Simulation summary

| formula | theory | remark | per-path rate constant for hopping in the lowest-barrier direction at 25 °C [s⁻¹] | per-path rate constant for hopping in the lowest-barrier direction at 100 °C [s⁻¹] |
|---|---|---|---|---|
| individual indium adatom on the surface of monolayer 1T-SnS2 | transition-state theory on rev-vdW-DF2 with r²SCAN+rVV10's prefactor | the same calculation in r2SCAN+rVV10 missed its lab check on barriers | 1.1e+10 | 2.9e+10 |